[r²SCAN+U] Mn2Lu2O7 (space group Fd-3m): mean electron mass = 1.00 m_e
[r2SCAN] GaRh5Ti2B2 (space group P4/mbm): field gradient Vzz (Ti) = 3.31 ×10²¹ V/m², field gradient's asymmetry (Ti) = 0.62, quadrupole coupling size (Ti) = 19.8 MHz, highest NQR line (Ti) = 4.07 MHz, field gradient Vzz (Ga) = 3.71 ×10²¹ V/m², field gradient's asymmetry (Ga) = 0.02
[HSE06] C20H32Cl2MnN4O12 (space group P-1): theoretical band gap = 2.5 eV
[r2SCAN] TaRu (space group Cmmm): electrons per atom (filled shells, Ta 5d) = 3.8, band centre from the Fermi level (filled shells, Ta 5d) = -3.27 eV, electrons per atom (filled shells, Ru 4d) = 7.3, band centre from the Fermi level (filled shells, Ru 4d) = -3.24 eV
[r2SCAN] Rh2HfSi2 (space group I4/mmm): interband ε2 (0.5 eV) = 29, interband ε2 (0.75 eV) = 28, interband ε2 (1 eV) = 25, interband ε2 (1.25 eV) = 22, interband ε2 (1.5 eV) = 22, interband ε2 (2 eV) = 17
[r2SCAN] ordered Sr0.5Ca0.5RuSi (space group P4mm): resistivity times mean free path along worst axis = 79.4 ×10⁻¹⁶ Ω m²
[r²SCAN shifted to the HSE06 gap] ZnBaAsH (space group P3m1): theoretical onset above band gap = 0.24 eV, onset of direct absorption at 10 per μm = 2.22 eV, direct absorption at 589 nm = 2.4 per μm, efficiency of an ideal solar cell 0.5 μm thick by direct absorption = 18.4 %
[r²SCAN+rVV10] YSb2 (space group C2/m): volume = 28 Å³/atom